DFT results

compound  case  theory  remark  NQCC C_Q for ¹⁷O [MHz]
InGaZnO$_{4}$ (amorphous, low density, 4.75 g/cm³)  O atom (bonded to 1 In, 1 Ga and 1 Zn at 1.80 to 2.11 Å), melt-quench model no. 2, without defects  HSE06 on r²SCAN geometries  such values missed their lab check; a learned potential made the glass; the sign means little, as η is near 1  4.40